Simulation summary

crystal  symmetry  case  method  shear modulus [GPa]  Young's modulus [GPa]
Y2Rh2Al  Immm  -  r²SCAN  35  94
half-Heusler TiFeSb  -  no spin  r²SCAN  28.8  81.2
Y2CuGe3  Fmmm  -  r²SCAN  61  150
BaLa2O4  Pnma  -  r²SCAN+rVV10  42  108